Simulation summary

Compound & Symmetry & Case & Theory & Result \\
\hline
B2 NbRu & Pm$\bar{3}$m, no. 221 & - & WC & density of states within about 0.2 eV of the Fermi level 1.521 states/eV per atom; mean Fermi velocity 3.212 10⁵ m/s \\
TiIrPd$_2$Si$_4$ & Pm, no. 6 & under biaxial strain of +2% in the (001) plane, other dimensions fixed & DFT (PBEsol) & density of states within about 0.2 eV of the Fermi level 0.306 states/eV per atom; energy relative to the unstrained cell 13.18 meV/atom; mean in-plane stress, positive in tension 7.210 GPa \\
CdPbO$_2$ & P4/mmm, no. 123 & at the lattice parameters of CdHgO$_2$ & DFT (PBE) & density of states within about 0.2 eV of the Fermi level 0.103 states/eV per atom \\
TaNb2C3 & Immm & -1% biaxial strain in the (001) plane & DFT (LDA) & density of states within about 0.2 eV of the Fermi level 0.321 states/eV per atom; energy relative to the unstrained cell 4.764 meV/atom; mean in-plane stress, positive in tension -7.267 GPa \\
MnRhCd$_2$ & Fm$\bar{3}$m, no. 225 & at 3 gigapascals & DFT (r2SCAN) & density of states within about 0.2 eV of the Fermi level 0.583 states/eV per atom; mean Fermi velocity 5.635 10⁵ m/s; spin polarisation near the Fermi level -24.65 %; largest spin moment on one atom 4.065 μB \\
Au2PbSnO4 & P-3m1 & at 5 GPa & DFT (PBE) & density of states within about 0.2 eV of the Fermi level 0.345 states/eV per atom \\
Sn2Si3C2Ge3 & R3m & - & SCAN & density of states within about 0.2 eV of the Fermi level 0.115 states/eV per atom \\
W$_2$CuAl$_5$ & P4/mmm, no. 123 & uniaxial [100] strain of +0.8% & DFT (PBE) & density of states within about 0.2 eV of the Fermi level 0.119 states/eV per atom; energy relative to the unstrained cell 0.521 meV/atom; uniaxial stress, positive in tension 1.437 GPa \\
Si$_5$C$_4$Ge & P3m1, no. 156 & at 16 gigapascals & RPBE+SOC & density of states within about 0.2 eV of the Fermi level 0.161 states/eV per atom \\
IrAl & P3m1, no. 156 & under biaxial strain of -3% in the (0001) plane, other dimensions fixed & DFT (PBEsol) & density of states within about 0.2 eV of the Fermi level 0.565 states/eV per atom \\
RuCo$_2$Ni & P$\bar{6}$m2, no. 187 & - & DFT (PBEsol) & density of states within about 0.2 eV of the Fermi level 1.195 states/eV per atom; mean Fermi velocity 2.873 10⁵ m/s; spin polarisation near the Fermi level -35.19 %; largest spin moment on one atom 1.298 μB; Drude plasma energy (mean over directions) 5.613 eV; Drude plasma energy (in the basal plane) 5.848 eV \\
VSiC$_2$ & P3m1, no. 156 & - & DFT (PBEsol) & density of states within about 0.2 eV of the Fermi level 0.418 states/eV per atom \\
PbSi$_3$ & P$\bar{4}$m2, no. 115 & - & DFT (PBEsol) & density of states within about 0.2 eV of the Fermi level 0.067 states/eV per atom \\
V2S3Se & - & sheet, +4% biaxial strain in its plane & DFT (PBEsol) & density of states within about 0.2 eV of the Fermi level 0.528 states/eV per atom; spin polarisation near the Fermi level -54.94 %; largest spin moment on one atom 0.814 μB; energy relative to the unstrained cell 33.73 meV/atom; mean in-plane stress, positive in tension 4.524 N/m \\
VNbCN & P$\bar{6}$m2, no. 187 & - & WC & density of states within about 0.2 eV of the Fermi level 0.536 states/eV per atom; mean Fermi velocity 4.507 10⁵ m/s \\
AgInV$_2$O$_6$ & P4/mmm, no. 123 & - & DFT (r2SCAN) & density of states within about 0.2 eV of the Fermi level 0.285 states/eV per atom; spin polarisation near the Fermi level 45.66 % \\